Computed values

amorphous Ga-Zn oxide (Ga:Zn = 5:1), O atom (bonded to 3 Ga; 3.22 Å from the defect) at an O vacancy holding one H (charge -1; as H on metal; the missing O was bonded to 2 Ga and 1 Zn; nearest metals Ga at 1.4 Å, Ga at 1.8 Å, Zn at 2.8 Å, Ga at 3.2 Å and Ga at 3.3 Å) by DFT (r2SCAN) (remark: not checked against measurements; a learned potential made the glass; metals trap two of the electrons; without the cell's charged background, about 0.2 eV higher per unit of positive charge; with the core hole its sign may differ) → initial-state O 1s core-level shift (CLS) from the mean O binding energy in the defect-free film -0.23 eV, change in the atom's initial-state O 1s binding energy on introducing the defect -0.03 eV
amorphous In-Ga-Zn oxide (In:Ga:Zn = 3:1:1), O atom (bonded to 3 In and 1 Zn; 2.99 Å from the defect) at an O vacancy (charge +2; the missing O was bonded to 1 In and 2 Ga; nearest metals Ga at 2.1 Å, Ga at 2.2 Å, In at 2.8 Å, In at 3.4 Å and In at 3.5 Å) by DFT (r2SCAN) (remark: not checked against measurements; a learned potential made the glass; without the cell's charged background, about 0.2 eV higher per unit of positive charge; with the core hole its sign may differ) → initial-state O 1s core-level shift (CLS) from the mean O binding energy in the defect-free film 0.12 eV, change in the atom's initial-state O 1s binding energy on introducing the defect 0.25 eV
amorphous In-Ga-Zn oxide (In:Ga:Zn = 3:2:1), O atom (bonded to 3 In; 3.24 Å from the defect) at interstitial H (charge +1; as a hydroxyl; nearest metals In at 2.3 Å, In at 2.5 Å, In at 2.6 Å, Zn at 2.7 Å and In at 2.8 Å) by DFT (r2SCAN) (remark: not checked against measurements; a learned potential made the glass; without the cell's charged background, about 0.2 eV higher per unit of positive charge; with the core hole its sign may differ) → initial-state O 1s core-level shift (CLS) from the mean O binding energy in the defect-free film -0.30 eV, change in the atom's initial-state O 1s binding energy on introducing the defect 0.15 eV
non-crystalline In-Ga oxide of metal composition In:Ga = 1:2, O atom (bonded to 1 In and 2 Ga; 3.40 Å from the defect) at an O vacancy holding one H (charge -1; as H on metal; the missing O was bonded to 1 In and 2 Ga; nearest metals Ga at 1.6 Å, In at 1.7 Å, Ga at 2.1 Å, Ga at 3.2 Å and Ga at 3.8 Å) by DFT (r2SCAN) (remark: not checked against measurements; a learned potential made the glass; metals trap two of the electrons, and in HSE06 such forms are almost never as stable as charge +1; without the cell's charged background, about 0.2 eV higher per unit of positive charge; with the core hole its sign may differ) → initial-state O 1s core-level shift (CLS) from the mean O binding energy in the defect-free film 0.07 eV, change in the atom's initial-state O 1s binding energy on introducing the defect -0.19 eV
amorphous In-Ga oxide (In:Ga = 1:5), O atom (bonded to 3 Ga; 2.98 Å from the defect) at an O vacancy (charge +2; the missing O was bonded to 4 Ga; nearest metals Ga at 2.2 Å, Ga at 2.3 Å, Ga at 3.1 Å, Ga at 3.1 Å and Ga at 3.1 Å) by DFT (r2SCAN) (remark: not checked against measurements; a learned potential made the glass; includes a lasting rearrangement of the glass; without the cell's charged background, about 0.2 eV higher per unit of positive charge; with the core hole its sign may differ) → initial-state O 1s core-level shift (CLS) from the mean O binding energy in the defect-free film 0.63 eV, change in the atom's initial-state O 1s binding energy on introducing the defect -0.16 eV
In-Ga-Zn oxide (amorphous, 1:4:1 metal atomic ratio), O atom (neighbours Ga at 1.90 Å (which has 4 O), Zn at 1.92 Å (4 O), Ga at 1.95 Å (5 O), Zn at 2.40 Å (4 O); 2.44 Å from the defect) at interstitial H (charge -1; as H on metal; nearest metals Ga at 1.7 Å, Zn at 1.9 Å, Zn at 2.6 Å, Ga at 3.1 Å and Ga at 3.3 Å) by DFT (r2SCAN) (remark: not checked against measurements; a learned potential made the glass; usually not the lowest form at this charge; without the cell's charged background, about 0.2 eV higher per unit of positive charge; with the core hole its sign may differ) → initial-state O 1s core-level shift (CLS) from the mean O binding energy in the defect-free film -0.41 eV, change in the atom's initial-state O 1s binding energy on introducing the defect -0.78 eV
amorphous In-Ga-Zn oxide (In:Ga:Zn = 1:2:1), O atom (bonded to 2 Ga and 1 Zn; 3.71 Å from the defect) at interstitial H (charge +1; as a hydroxyl; nearest metals Ga at 2.3 Å, Ga at 2.6 Å, In at 2.7 Å, Ga at 2.8 Å and In at 3.0 Å) by DFT (r2SCAN) (remark: not checked against measurements; a learned potential made the glass; without the cell's charged background, about 0.2 eV higher per unit of positive charge; with the core hole its sign may differ) → initial-state O 1s core-level shift (CLS) from the mean O binding energy in the defect-free film 0.20 eV, change in the atom's initial-state O 1s binding energy on introducing the defect 0.28 eV
amorphous In-Ga-Zn oxide (In:Ga:Zn = 1:3:6), O atom (neighbours Ga at 1.84 Å (which has 4 O), Zn at 1.91 Å (4 O), Zn at 2.07 Å (4 O); 2.6 Å from the defect) at interstitial H (charge -1; as H on metal; nearest metals Zn at 1.6 Å, Zn at 1.8 Å, Ga at 2.5 Å, Zn at 3.1 Å and Zn at 3.3 Å) by DFT (r2SCAN) (remark: not checked against measurements; a learned potential made the glass; usually not the lowest form at this charge; without the cell's charged background, about 0.2 eV higher per unit of positive charge; with the core hole its sign may differ) → initial-state O 1s core-level shift (CLS) from the mean O binding energy in the defect-free film -0.39 eV, change in the atom's initial-state O 1s binding energy on introducing the defect -0.84 eV
non-crystalline Ga-Zn oxide of metal composition Ga:Zn = 1:2, O atom (neighbours Ga at 1.82 Å (which has 4 O), Ga at 1.89 Å (4 O), Ga at 1.91 Å (4 O); 2.5 Å from the defect) at an O vacancy (charge +2; the missing O was bonded to 2 Ga and 2 Zn; nearest metals Zn at 2.1 Å, Ga at 2.2 Å, Ga at 2.5 Å, Zn at 2.6 Å and Zn at 3.1 Å) by DFT (r2SCAN) (remark: not checked against measurements; a learned potential made the glass; includes a lasting rearrangement of the glass; without the cell's charged background, about 0.2 eV higher per unit of positive charge; with the core hole its sign may differ) → initial-state O 1s core-level shift (CLS) from the mean O binding energy in the defect-free film 0.77 eV, change in the atom's initial-state O 1s binding energy on introducing the defect 0.63 eV
amorphous Ga-Zn oxide (Ga:Zn = 2:1), O atom (bonded to 3 Ga; 3.11 Å from the defect) at an O vacancy (charge +2; the missing O was bonded to 2 Ga and 1 Zn; nearest metals Zn at 2.4 Å, Ga at 2.5 Å, Ga at 2.8 Å, Ga at 2.9 Å and Zn at 3.3 Å) by DFT (r2SCAN) (remark: not checked against measurements; a learned potential made the glass; without the cell's charged background, about 0.2 eV higher per unit of positive charge; with the core hole its sign may differ) → initial-state O 1s core-level shift (CLS) from the mean O binding energy in the defect-free film 0.07 eV, change in the atom's initial-state O 1s binding energy on introducing the defect -0.04 eV
non-crystalline Ga-Zn oxide of metal composition Ga:Zn = 1:1, O atom (bonded to 3 Ga and 1 Zn; 3.48 Å from the defect) at interstitial H (charge -1; as a hydroxyl; nearest metals Ga at 2.5 Å, Ga at 2.6 Å, Zn at 2.6 Å, Zn at 2.9 Å and Zn at 3.4 Å) by DFT (r2SCAN) (remark: not checked against measurements; a learned potential made the glass; metals trap two of the electrons; includes a lasting rearrangement of the glass; without the cell's charged background, about 0.2 eV higher per unit of positive charge; with the core hole its sign may differ) → initial-state O 1s core-level shift (CLS) from the mean O binding energy in the defect-free film -0.07 eV, change in the atom's initial-state O 1s binding energy on introducing the defect 0.08 eV
non-crystalline In-Ga oxide of metal composition In:Ga = 1:1, O atom (bonded to 2 In and 1 Ga; 2.39 Å from the defect) at an O vacancy holding one H (charge -1; as H on metal; the missing O was bonded to 3 In and 1 Ga; nearest metals Ga at 1.5 Å, In at 2.4 Å, In at 2.4 Å, In at 2.5 Å and Ga at 3.6 Å) by DFT (r2SCAN) (remark: not checked against measurements; a learned potential made the glass; it may ionize in a larger cell; metals trap two of the electrons, and in HSE06 such forms are almost never as stable as charge +1; without the cell's charged background, about 0.2 eV higher per unit of positive charge; with the core hole its sign may differ) → initial-state O 1s core-level shift (CLS) from the mean O binding energy in the defect-free film -0.28 eV, change in the atom's initial-state O 1s binding energy on introducing the defect 0.08 eV